Calculated properties

Calculations on the (110) surface of Hf3GaN (space group Cmcm) (slab thickness = 9.5 Å) with HISS yield a work function of 3.51 eV. Calculations on the (0001) surface of Nb4V2Mo3 (space group P-3m1) (slab thickness = 16.3 Å) with LDA yield a work function of 3.79 eV. With r2SCAN+D3(BJ)-ATM, we obtain for the (10-10) surface of D019 WIr3 (slab thickness = 4.8 Å) a work function of 5.01 eV. Calculations on the (0001) surface of Ag2Al3 (space group R-3m) (slab thickness = 10.8 Å) with LDA yield a work function of 4.30 eV. With vdW-DF-C09, we obtain for the (101) surface of Cr2Rh3Zn (space group P4/mmm) (slab thickness = 5.7 Å) a work function of 4.11 eV. With HSE06, we obtain for the (100) surface of MgZr3N4 (space group I4/mmm) (slab thickness = 4.5 Å) a work function of 1.80 eV. With PBEsol, we obtain for the (0001) surface of RhZn2Ga (space group P63/mmc) (4.0 Å film) (remark: doubtful) a work function of 4.16 eV. With vdW-DF3-opt1, we obtain for a 2D sheet of HfTi2Se6 (space group P-31m) (1-layer slab) (remark: doubtful) a work function of 5.45 eV. Calculations on the (100) surface of ZrTa2N (space group P4/nmm) (8.2 Å film) with BEEF-vdW yield a work function of 3.75 eV. With r²SCAN, we obtain for the (11-20) surface of Ni3AuSn6 (space group R-3m) (slab thickness = 4.3 Å) a work function of 4.44 eV. With r²SCAN, we obtain for a (001)-cut slab of LaIrGe2 (thickness ≈ 9 Å, Ni substituted for the outermost Ir) a work function of 3.88 eV. Calculations on the (10-10) surface of YTaN2 (space group R-3m) (slab thickness = 3.7 Å) with r²SCAN yield a work function of 3.47 eV.